A Nb-for-Li substitution in ferroelectric LiTaO3 (using elemental reference phases for the atomic chemical potentials) was studied in DFT-HSE06 (remark: a hybrid suits this metal reservoir poorly; not checked against measurements), where its formation energy (EF = Eg/2) equals -2.67 eV, its equilibrium charge state for a mid-gap Fermi level equals 4 e, its E_form at the VBM (q = +4) equals -13.52 eV, its E_form at the VBM (q = +3) equals -9.74 eV, its E_form at the VBM (q = +2) equals -5.46 eV and its E_form at the VBM (q = +1) equals -1.03 eV.

C on O's site next to C on O's site in α-Al2O3 (R-3c) (charge +1, spin 1/2, about C1 symmetry, nucleus: Al with 5 O at 1.86 to 1.97 Å and 1 C at 2.04 Å, 2.78 Å from the atom with the most spin) was studied in r2SCAN on HSE06 geometries (remark: the sign means little, as η is near 1), where its ²⁷Al quadrupolar coupling constant equals 3.55 MHz.

Within RPBE//rev-vdW-DF2, cyclo[CCCHCHCHCH] adsorbed on Rh(100) (remark: the same calculation in rev-vdW-DF2 missed its lab check) is found to have a ΔE_form (ref. CH4(g) and H2(g)) of 7.34 eV.

Al(Me-amd)I2* on Al-terminated Ni2Al3(10-11) (Me-amd: N,N'-dimethylacetamidinate) was studied in detailed balance with unit sticking on optB88-vdW//rev-vdW-DF2 (remark: the same calculation in rev-vdW-DF2 missed its lab check on binding energies; an adsorbate has partly split; some starts fell apart, so it may be short-lived), where its log10(kd/s⁻¹) for desorption at 200 °C equals -9.0, its log10(kd/s⁻¹) for desorption at 300 °C equals -3.7 and its log10(kd/s⁻¹) for desorption at 400 °C equals -0.1.

Within LAK on r2SCAN geometries, an O atom (bonded to 2 Ga at 1.83 to 1.84 Å) in a-Ga-Zn-O (cation ratio Ga:Zn = 2:1) (pristine structure from quench run 7) (remark: such values missed their lab check; a learned potential made the glass) is found to have a C_Q(¹⁷O) of -5.55 MHz.

Within HSE06-D3//r2SCAN+rVV10, EtOH adsorbed on fluorinated anatase TiO2(001), with 4.7 terminal F per nm² (coverage 0.78 per nm², intact) (remark: not checked against measurements; the real surface's reconstruction is left out) is found to have an Ead (negative values indicate attraction to the surface) of -1.10 eV.

Within r2SCAN+rVV10//rev-vdW-DF2, the reaction Ni(CH2CHCH2)(Cp)* → Ni(cyclo[CCHCHCHCH])(CH2CHCH2)* + H* on Ni/Si-terminated NiSi(111) precovered with 7.8 Ni per nm² (slab area 1.16 × 10⁻¹⁴ cm² per cell) (remark: the same calculation in rev-vdW-DF2 missed its lab check on clean surfaces' barriers; it binds differently on the clean surface) is found to have a ΔETS relative to the clean surface (gas-phase reference for both) of -2.56 eV.

Within PBEsol on r2SCAN+rVV10 geometries, an isolated slab with 6 metal-atom layers built from bulk P21/c ZrO2 in the (-111) orientation (2 substitutional In (Zr site, second cation layer) and 1 V_O per 44 Å² supercell, clean slab) (remark: not checked against measurements; includes a move of the O vacancy to the surface) is found to have a doping energy per In atom, bixbyite In2O3 source and m-ZrO2 sink of 0.719 eV per In and a dopant-induced shift in the vacuum-level step ΔE_vac (dopant side minus far side) of -0.67 eV.

Within harmonic transition-state theory on r2SCAN+rVV10//rev-vdW-DF2, the reaction acac* → CH3CCHC(CH3)O* + O* on Al/Cu-terminated θ-CuAl2(101) (acac: acetylacetonate) (remark: the same calculation in rev-vdW-DF2 missed its lab check on barriers) is found to have a lg(k_fwd/s⁻¹) at 200 °C of 7.2, a lg(k_fwd/s⁻¹) at 300 °C of 7.9 and a lg(k_fwd/s⁻¹) at 400 °C of 8.4.

Within harmonic transition-state theory on optB88-vdW//rev-vdW-DF2, the splitting of surface-bound MoO2I2 into surface-bound MoO2I and one iodine adatom on the molybdenum/silicon-terminated (110) face of tetragonal MoSi2 (remark: the same calculation in rev-vdW-DF2 missed its lab check on barriers; it probably has a faster way to split) is found to have a lg(k_fwd/s⁻¹) at 200 °C of 10.5, a lg(k_fwd/s⁻¹) at 300 °C of 10.8, a lg(k_fwd/s⁻¹) at 400 °C of 11.1, a log10 of the reverse rate constant in s⁻¹ at 300 °C, per site at unit coverages of 11.3 and a log10 of the reactive sticking probability at 300 °C of 0.0.

Within RPBE at r2SCAN's lattice, a Mg-for-Si substitution complexed with a P-for-Si substitution in 4H-SiC (P63mc, No. 186) (4H polytype, charge -1, C1 symmetry, local vibrational mode: the 2nd highest of 2, mostly of atoms other than the defect's P, in a phonon gap) (remark: its lab check passed, but had no case like this) is found to have a harmonic wavenumber ν̃ of 669 cm-1.

Within rev-vdW-DF2//r2SCAN+rVV10, the etch reaction SnF4(s) + CO(g) → SnF4(CO)(g) of SnF4 bulk (I4/mmm) (remark: only r2SCAN+rVV10 has a lab check's verdict) is found to have an overall reaction energy per removed atom of 1.21 eV.